Calculated properties

Within r²SCAN, Ba2ScHO3 (I4mm) is found to have a valence-band hole effective mass within the ab plane of 2.1 m₀ and a mh* (∥ c) of 8.2 m₀.
LiPr2OsO6 (P21/c) was studied in r²SCAN, where its me* at 19° from the ab-plane normal equals 2.0 m₀, its electron effective mass along the b axis equals 3.8 m₀ and its me* at 19° from a equals 4.7 m₀.
Within r²SCAN, CaMnOSe (No. 36) is found to have a computed lowest direct bandgap of 2.63 eV.
Within r²SCAN, xenotime-type ScAsO4 is found to have a 3d-projected electron count per Sc site in the occupied bands of 1.1, a centroid of the occupied Sc 3d PDOS (E_VBM = 0) of -2.71 eV, a 4s-projected electron count per As site in the occupied bands of 0.5, a centroid of the occupied As 4s PDOS (E_VBM = 0) of -8.13 eV, a 4p-projected electron count per As site in the occupied bands of 1.2 and a centroid of the occupied As 4p PDOS (E_VBM = 0) of -4.57 eV.
Within r²SCAN, AgGa2 (No. 123) is found to have a R at λ = 450 nm of 73 %, a R at λ = 550 nm of 69 %, a R at λ = 633 nm of 67 % and a R at λ = 650 nm of 67 %.
KCuSe (No. 194) was studied in r²SCAN, where its density of states effective mass for electrons equals 0.16 m₀, its NC (300 K) equals 1.6e+18 cm^-3, its energy distance from the lowest conduction band to the next equals 0.82 eV, its effective mass (holes) equals 0.50 m₀, its effective hole mass for density of states calculations equals 1.5 m₀ and its effective valence band density of states (300 K) equals 4.4e+19 cm^-3.
CaSnF6 (No. 225) was studied in r²SCAN, where its Vzz(Ca) equals 0.00 ×10²¹ V/m², its Vzz(Sn) equals 0.00 ×10²¹ V/m², its Vzz(F) equals 12.1 ×10²¹ V/m² and its η of the EFG at F equals 0.00.
Within r²SCAN, Zn2TiF8 (No. 12) is found to have a me* at 4° from a of 6.9 m₀, an electron effective mass along the b axis of 9.2 m₀ and a me* at 4° from the ab-plane normal of 11 m₀.
Within r²SCAN, Sr2Pd3AsP2 (No. 71) is found to have a R at λ = 450 nm of 37 %, a R at λ = 550 nm of 35 %, a R at λ = 633 nm of 41 % and a R at λ = 650 nm of 41 %.
Within r²SCAN, BaV2O6 (No. 12) is found to have a ΔE(VB1–VB2) of 0.00 eV.
LaTiIr (P4/nmm) was studied in r²SCAN, where its magnetic moment per atom equals 0.00 μB/atom.
Within r²SCAN+U shifted to the HSE06 gap, Na2MnF4 (No. 55) is found to have a refractive index at 589 nm for light polarized along a of 1.41, a refractive index n along [010] at λ = 589 nm of 1.41 and a nc(589 nm) of 1.42.
Within r²SCAN, Li3CmS3 (No. 148) is found to have an average volume of lithium atoms by Bader partitioning of 3.7 Å^3, a mean Bader volume per curium atom of 19.5 Å^3 and an average volume of sulfur atoms by Bader partitioning of 36.3 Å^3.
KBa2NpS5 (No. 71) was studied in r²SCAN+rVV10, where its volume per atom equals 31.4 Å³/atom.
Within r²SCAN, PdAu2Al6 (No. 71) is found to have a real part of the relative permittivity at 633 nm of -10 and an imaginary part of the dielectric constant at a wavelength of 633 nm of 2.3.
Within r²SCAN shifted to the HSE06 gap, BaAl4Sb2O12 (No. 87) is found to have a refractive index extrapolated to infinite wavelength of 1.79, an optical permittivity ε_opt of 3.19, a n at 589 nm of 1.81, a zero-frequency electronic birefringence Δn(0) of 0.029, a birefringence Δn at 589 nm of 0.029 and an Abbe value of 58.